Within LAK, a Sb-for-Sn substitution in ordered Si0.5Ge0.375Sn0.125 (space group P1, triclinic) (1 out of 4) is found to have a computed max. energy gap near E_F of 0.754 eV and a computed highest occupied to lowest unoccupied eigenvalue gap of 0.000 eV. Within PBEsol, a Cd-for-Ga substitution in ordered LiGa0.5Al0.5O2 (space group C2/m, monoclinic) (1 out of 4) is found to have a computed max. energy gap near E_F of 3.899 eV and a computed highest occupied to lowest unoccupied eigenvalue gap of 0.000 eV. ZrWCS (space group P-6m2) was studied in PBE, where its density of states within about 0.4 eV of the Fermi energy equals 0.422 states/eV per atom. A (110)-oriented surface of HfTaSi (hafnium tantalum silicide) (space group Fmmm, orthorhombic) (8.9 Å thick layer) was studied in LDA, where its density of states within about 0.2 eV of the Fermi energy equals 0.769 states/eV per atom.